First-principles data

Task: estimate the r2SCAN meta-GGA result for Mg12PtIn3 (P4/mmm).
Answer: shear modulus μ 22.6 GPa, Young's modulus 59.0 GPa, Poisson's ratio ν 0.30, D_calc 4.11 g/cm³, bulk modulus 50.2 GPa and elastic anisotropy index Aᵁ 0.66

Task: estimate the r2SCAN meta-GGA result for Ba2PO3N (Pnma).
Answer: incompressibility 80 GPa

Task: estimate the r2SCAN+rVV10 result for CsBaUSe4 (Cmcm).
Answer: formation energy from the elements -1.70 eV per atom

Task: estimate the r2SCAN meta-GGA result for Sc6RhBi2 (P-62m) (remark: metallic, and in good metals electrons carry most of the heat).
Answer: B/G 1.85, longitudinal acoustic velocity 4.52 km/s, speed of sound (transverse waves) 2.53 km/s, average sound velocity 2.82 km/s, θD 294 K and minimum lattice thermal conductivity κ_min 0.65 W m⁻¹ K⁻¹

Task: estimate the r2SCAN meta-GGA result for Sr2Zn3In6 (P-62m).
Answer: plasma frequency 3.31 eV, root mean square (RMS) electron velocity on the Fermi surface 6.08 ×10⁵ m/s, bulk resistivity × electron mean free path 29.5 ×10⁻¹⁶ Ω m², smallest principal plasma frequency 2.80 eV, maximum plasma energy ħω_p 4.14 eV and ρλ product along the best axis 17.7 ×10⁻¹⁶ Ω m²

Task: estimate the r2SCAN+rVV10 result for Sr3In2Bi4 (Pnnm).
Answer: mean energy of the filled bismuth 6p states measured from the Fermi level -1.96 eV

Q: What does r2SCAN+SOC give for Ti3MnAl2 (Cmmm)?
A: The local orbital moment on Mn for spin quantisation along the a axis is 0.001 Bohr magnetons and the μ_orb of Mn (spins ∥ c) is 0.004 Bohr magnetons.

Q: What does r2SCAN meta-GGA give for CaPtAs (P-6m2)?
A: The ρλ along the worst axis is 122 ×10⁻¹⁶ Ω m².

Q: What does r2SCAN meta-GGA give for CsEu(SeO4)2 (R-3)?
A: The m*_DOS (electrons) is 11 m_e, the effective DOS Nc (T = 300 K) is 9e+20 per cm³, the energy offset of the next same-spin conduction band is 3.87 eV, the energy offset to the CBM of the other spin channel is 3.84 eV, the effective mass (holes) is 15 m_e and the hole density-of-states effective mass is 14 m_e.

Q: What does r2SCAN meta-GGA give for Sc4RuRh3 (Pmmm)?
A: The principal EFG component Vzz at the Ru site is -3.85 ×10²¹ V/m², the Ru quadrupolar asymmetry parameter ηQ is 0.34, the size of the Ru NMR quadrupolar coupling CQ is 42.8 MHz and the highest nuclear quadrupole resonance frequency of ruthenium is 12.6 MHz.

Q: What does r2SCAN meta-GGA give for SrCu2Al (R3m)?
A: The average Bader volume per Sr atom is 22.4 Å³, the average Bader volume per Cu atom is 22.8 Å³ and the average Bader volume per Al atom is 18.3 Å³.

Task: estimate the r2SCAN+rVV10 result for TaWSe4 (P-6m2).
Answer: atomic volume 21.5 Å³/atom

Q: What does HSE06 hybrid DFT give for RbK2Tl3Cl6 (C2/m)?
A: The computed band-gap energy is 4.60 eV.

Q: What does r2SCAN meta-GGA give for Y2AgAl (Fm-3m)?
A: The average Bader volume per Y atom is 17.5 Å³, the average Bader volume per Ag atom is 29.3 Å³ and the average Bader volume per Al atom is 32.2 Å³.

Q: What does r2SCAN meta-GGA give for AgAu5Zn8 (I-4)?
A: The L* value is 89, the redness (a*) is 0.00, the CIELAB b* (+ yellow, − blue) is -1 and the CIELAB chroma C* is 1.

Task: estimate the r2SCAN meta-GGA result for Ca2ScPd3 (P4/mmm).
Answer: size of the Sc NMR quadrupolar coupling CQ 6.27 MHz and highest nuclear quadrupole resonance frequency of scandium 1.34 MHz